First-principles data

Within HSE06 on r2SCAN geometries, a Zn atom (bonded to 4 O; 3.61 Å from the defect) at interstitial H (charge -1; as a hydroxyl; nearest metals Zn at 2.4 Å, Zn at 2.4 Å, Zn at 2.5 Å, Ga at 2.8 Å and In at 3.0 Å) in a-In–Ga–Zn–O with cation ratio In:Ga:Zn = 1:1:2 (remark: such values missed their lab check; a learned potential made the glass; it may ionize in a larger cell; metals trap two of the electrons, and in HSE06 such forms are almost never as stable as charge +1) is found to have a zinc-67 quadrupolar coupling C_Q of 13.6 MHz. Within PBEsol, the Σ99 (771)[1-10] symmetric tilt grain boundary in diamond-cubic C (remark: not checked against measurements; a lower structure may exist; the work of separation may be too high; may not be converged) is found to have a work of separation of 8.08 J m-2. Within PBEsol ΔSCF on HSE06 geometries, a Si atom (bonded to 4 O at 1.61 to 1.62 Å; 3.9 Å into the amorphous Si4O5N2 from the interface) in a stack of Si4O5N2 on (001)-oriented Si (remark: atoms' shifts narrowly missed their lab check; one small model of the interface; the frozen core made Si's shifts 12% too large in test molecules; includes this model's interface dipole) is found to have a Si 2p chemical shift from the average binding energy in the bulk-like region of the elemental Si of 3.76 eV, an initial-state ΔBE(Si 2p) vs. mean line in the Si interior of 1.56 eV and a Si 2p binding-energy shift due to final-state effects (reference: average line inside the silicon) of 2.20 eV. An In atom (bonded to 5 O; 3.85 Å from the defect) at interstitial H (charge +1; as a hydroxyl; nearest metals Ga at 2.5 Å, Ga at 2.6 Å, In at 2.9 Å, In at 3.3 Å and Zn at 3.5 Å) in a-In–Ga–Zn–O with cation ratio In:Ga:Zn = 1:3:2 was studied in r2SCAN (remark: such values missed their lab check, which had only other elements; a learned potential made the glass; the sign means little, as η is near 1), where its ¹¹⁵In C_Q equals 230 MHz and its asymmetry η_Q of the quadrupole coupling tensor equals 0.96. Within transition-state theory on r2SCAN+rVV10, one He atom in hydrogen-containing amorphous carbon (36 at.% H, cell formula C96H54) (remark: not checked against measurements; the glass is a bond-switching model; uncertain by an order of magnitude or more; a real film may be far more permeable) is found to have a log10 of the permeability coefficient in mol/(m·s·Pa) at infinite dilution and 25 °C, median over 5 simulation cells of -21.6, a log10 of the permeability coefficient in mol/(m·s·Pa) at infinite dilution and 200 °C, median over 5 simulation cells of -18.5 and a log10 of the permeability coefficient in mol/(m·s·Pa) at infinite dilution and 400 °C, median over 5 simulation cells of -17.0. Within r2SCAN with semicore states, an O atom (bonded to 3 Ga at 1.86 to 1.90 Å) in amorphous In-Ga-Zn oxide (In:Ga:Zn = 1:4:1) (defect-free, quenched sample 1) (remark: such values missed their lab check; a learned potential made the glass) is found to have a C_Q (e²qQ/h) of ¹⁷O of 5.27 MHz. a two-atom system of uncharged In and Pb in free space (lowest-energy state found, ratio of the interatomic potential to the unscreened nuclear repulsion) was studied in scalar-relativistic r2SCAN (remark: not checked against measurements; lacks spin-orbit coupling, which matters here), where its screening function at an interatomic distance of 1.2 Å equals 0.00302, its screening function at an interatomic distance of 1.3 Å equals 0.00212, its screening function at an interatomic distance of 1.4 Å equals 0.00148, its screening function at an interatomic distance of 1.5 Å equals 0.00103, its screening function at an interatomic distance of 1.6 Å equals 0.000712 and its screening function at an interatomic distance of 1.8 Å equals 0.000326. A vacancy–Ag defect pair (V_{Ti}–Ag_{Ti}) in alpha-titanium (P63/mmc) (at the global minimum of its migration energy profile) was studied in r2SCAN, where its local magnetic moment on the solute atom equals 0.0 μB and its change in total magnetic moment due to the defect equals 0.3 μB.